Calculated properties

ordered Mg₀.₂Zn₀.₈S (space group I4̄), (100) surface, 17.1 Å thin film; r²SCAN+rVV10 (remark: doubtful: it includes the strain energy of another functional's geometry); surface energy 1.17 J/m2
ordered Al₀.₇₅In₀.₂₅P₀.₅Sb₀.₅ (space group Cm), (010) surface, 6.3 Å thin film; GGA-PBE; surface energy 0.60 J/m2